Calculated properties

At the HISS level, the (100) surface of Fe5Ir [Cmmm] (4.0 Å film) shows a computed E_gap of 0.00 eV.